Calculated properties

Cu [Fm-3m], cleavage through a sheet of Mn on Cu sites in the (111) plane, 4.52 Mn per nm² or 1 per 4 primitive cells of the plane, neutral cell, cut between atomic planes 2.06 Å apart, with Mn on the relaxed surface after cleaving
functional: DFT (r2SCAN)
WF (of the face with Mn): 4.65 eV